According to r²SCAN+D4, zinc tungsten sulfide (ZnW₂S₇) [C2] has a magnetic moment per atom of 0.00 μB per atom.
At the r²SCAN level, Ca2Pd2Ag [Immm] shows a magnetic moment per atom of 0.00 μB per atom.
According to r²SCAN, åkermanite (dicalcium magnesium disilicate) has a magnetic moment per atom of 0.00 μB per atom.
According to r²SCAN+D4, tantalum niobium oxide (TaNbO₅) [Cm] has a magnetic moment per atom of 0.00 μB per atom.
At the GGA-PBEsol level, lanthanum iridium silicide (LaIrSi₃) [I4mm] shows a magnetic moment per atom of 0.00 μB per atom.
According to r²SCAN, barium copper silicide (Ba₂CuSi) [R3m] has a magnetic moment per atom of 0.00 μB per atom.
According to r²SCAN, terbium cobalt germanide (TbCo₂Ge₂) [I4/mmm] (remark: 4f moments left out) has a magnetic moment per atom of 0.00 μB per atom.
At the r²SCAN level, intermetallic DyMg₃ [Fm3̄m] (remark: 4f moments left out) shows a magnetic moment per atom of 0.00 μB per atom.
According to GGA-PBE, LiMgFe4P4 [Cmmm] has a magnetic moment per atom of 0.00 μB per atom.
At the r²SCAN+rVV10 level, antiferrodistortive strontium titanium trioxide shows a magnetic moment per atom of 0.00 μB per atom.
At the r²SCAN level, palladium antimonide (Pd₇Sb) [Fm3̄m] shows a magnetic moment per atom of 0.00 μB per atom.
According to r²SCAN+rVV10, TlNbOCl4 [C2] has a magnetic moment per atom of 0.00 μB per atom.
At the r²SCAN+rVV10 level, intermetallic Nb₂Sn₅ [P4/mbm] shows a magnetic moment per atom of 0.00 μB per atom.
At the r²SCAN level, K2ZrF6 [C2/c] shows a magnetic moment per atom of 0.00 μB per atom.
According to r²SCAN, SrYPd6 [P4/mmm] has a magnetic moment per atom of 0.00 μB per atom.
According to r²SCAN, SrSc2O4 [Fd-3m] has a magnetic moment per atom of 0.00 μB per atom.
According to r²SCAN, hafnium osmium boride (HfOs₃B₄) [P6₃/m] has a magnetic moment per atom of 0.00 μB per atom.
At the r²SCAN+rVV10 level, barium tungsten sulfide (BaW₂S₇) [C2] shows a magnetic moment per atom of 0.00 μB per atom.
At the HSE06 level, ordered BeTe₀.₇₅Se₀.₂₅ [Pmn2₁] shows a magnetic moment per atom of 0.00 μB per atom.
At the r²SCAN+rVV10 level, AsCdS₃Tl [Pmn2₁] shows a magnetic moment per atom of 0.00 μB per atom.
At the r²SCAN level, intermetallic PtIn [P6₃/mmc] shows a magnetic moment per atom of 0.00 μB per atom.
According to r²SCAN+D4, bismuth cadmium oxide (Bi₂CdO₄) [C2/m] has a magnetic moment per atom of 0.00 μB per atom.
According to r²SCAN, sodium palladium antimonide (NaPdSb) [F4̄3m] has a magnetic moment per atom of 0.00 μB per atom.
At the r²SCAN level, scandium platinum boride (ScPtB₄) [Cmmm] shows a magnetic moment per atom of 0.00 μB per atom.
According to r²SCAN, zinc tin fluoride (ZnSnF₄) [P1̄] has a magnetic moment per atom of 0.00 μB per atom.
According to r²SCAN, Br₃ClK₂Sr [Pnnm] has a magnetic moment per atom of 0.00 μB per atom.
At the r²SCAN level, AsF₉Pb [C2/c] shows a magnetic moment per atom of 0.00 μB per atom.
At the r²SCAN+rVV10 level, B₂O₆PbTi [R3̄] shows a magnetic moment per atom of 0.00 μB per atom.
According to r²SCAN, barium lanthanum copper oxide (BaLaCuO₄) [P4/nmm] has a magnetic moment per atom of 0.00 μB per atom.
At the r²SCAN level, diruthenium phosphide [Pnma] shows a magnetic moment per atom of 0.00 μB per atom.
At the r²SCAN+rVV10 level, potassium silver thorium chloride (KAgThCl₆) [P3̄] shows a magnetic moment per atom of 0.00 μB per atom.
At the r²SCAN level, lanthanum magnesium tin antimonide (LaMgSnSb) [P4/nmm] shows a magnetic moment per atom of 0.00 μB per atom.